Computed values

At the DFT-HSE06 level, the C-O pair (C<sub>B</sub>–O<sub>N</sub>) in zinc-blende boron nitride (charge -1, spin 1/2, about Cs symmetry, nucleus: B with 1 O at 1.52 Å, 2 N at 1.57 Å and 1 C at 1.58 Å, 1.58 Å from the atom with the most spin) (remark: in a test radical the isotropic part was over 25% off the all-electron value) shows a ¹¹B Fermi contact term A<sub>iso</sub> of -14.2 MHz and a ¹¹B anisotropic hyperfine constant b (A∥ = a + 2b) of -1.49 MHz.